Q: What does DD-r2SCAN give for an Y–vacancy defect pair (Y_{Hf}–V_{O}) in m-hafnia (on O bonded to 3 Hf at 2.08 Å on average, magnetization 0 μB per cell at charge -1 and 1 μB per cell at charge -2) (remark: the pair isn't bound at some charges)?
A: The transition level above valence band (-1/-2) is 6.08 eV and the transition level below conduction band (-1/-2) is 0.50 eV.